First-principles data

CuRhIrSi (F4̄3m), Mn substitutional on Cu (Mn_Cu), 1 in 8
functional: LDA
remark: doubtful: it includes the strain energy of another functional's geometry
substitution energy: 0.3 eV